Computed values

PET-OMat-S (machine-learned potential) predicts that CuAgHgSnSe₂Te₂ [#5] (remark: without LO-TO splitting) has a highest zone-center phonon of 191 cm-1.
MACE-MPA-0 (machine-learned potential) gives HfPS [P4/nmm] (remark: without LO-TO splitting) a highest zone-center phonon of 237 cm-1.
MACE-MPA-0 (machine-learned potential) predicts that Mn₂B [#140] (remark: without LO-TO splitting) has a highest zone-center phonon of 434 cm-1.
r2SCAN predicts that Cr₂Co [#227] (remark: without LO-TO splitting) has a highest zone-center phonon of 308 cm-1.
r2SCAN gives La3Al2 [Immm] (remark: without LO-TO splitting) a highest zone-center phonon of 305 cm-1.
PBEsol predicts that Mo₂WRu₃Ni₆ [#12] (-2.4% biaxial strain parallel to (001)) (remark: without LO-TO splitting) has a highest zone-center phonon of 289 cm-1.
PBEsol predicts that Zr₂Te₃SeCl₄ [#8] (applied [100]–[010] shear of +4.5%) (remark: doubtful: it relaxed to a cell whose proportions differ from the given one's by over 8%; without LO-TO splitting) has a highest zone-center phonon of 281 cm-1.
PET-OMAD-S (machine-learned potential) gives HfFeGa₅ [#123] (uniaxially strained by -2.4% along [100]) (remark: without LO-TO splitting) a highest zone-center phonon of 318 cm-1.
LDA gives In₃AlSbAs₃ [#38] (remark: without LO-TO splitting) a highest zone-center phonon of 339 cm-1.
PBEsol gives AlPt₅P [#123] (remark: without LO-TO splitting) a highest zone-center phonon of 363 cm-1.
r2SCAN predicts that Ca2Ge [Fm-3m] (remark: without LO-TO splitting) has a highest zone-center phonon of 193 cm-1.
MACE-MPA-0 (machine-learned potential) predicts that CaCu₄Sb₂ [#166] (remark: without LO-TO splitting) has a highest zone-center phonon of 183 cm-1.
PET-MAD-S 1.6 (machine-learned potential) gives SnHfSi2O8 [Cmm2] (remark: without LO-TO splitting) a highest zone-center phonon of 890 cm-1.
HSE06 gives Ca₃SbIBr₂ [#123] (remark: without LO-TO splitting) a highest zone-center phonon of 229 cm-1.
PBEsol predicts that Cd3Mg2Te5 [I-4m2] (remark: without LO-TO splitting) has a highest zone-center phonon of 276 cm-1.
MACE-MPA-0 (machine-learned potential) gives MoNi3 [Pmmm] (remark: without LO-TO splitting) a highest zone-center phonon of 214 cm-1.
r2SCAN predicts that YZnNiGe2 [I-4m2] (remark: without LO-TO splitting) has a highest zone-center phonon of 261 cm-1.
HSE06+D3(BJ) gives 1T-ZrTe₂ (uniaxially strained by +1% along [112̄0]) (remark: without LO-TO splitting) a highest zone-center phonon of 240 cm-1.
PBEsol gives Ag2HgSiS2Se2 [Fmm2] (remark: without LO-TO splitting) a highest zone-center phonon of 465 cm-1.
PET-OMat-S (machine-learned potential) gives ZrV4W [F-43m] (remark: without LO-TO splitting) a highest zone-center phonon of 336 cm-1.
HISS predicts that SrPtBi₂ [#65] (remark: without LO-TO splitting) has a highest zone-center phonon of 158 cm-1.
PBEsol gives InGa3P4 [P3m1] (remark: without LO-TO splitting) a highest zone-center phonon of 377 cm-1.
PBEsol predicts that TaAg₂Cu₃ [#99] (under 4 GPa) (remark: without LO-TO splitting) has a highest zone-center phonon of 240 cm-1.
r2SCAN gives GaPTe2Se2 [P1] (remark: without LO-TO splitting) a highest zone-center phonon of 394 cm-1.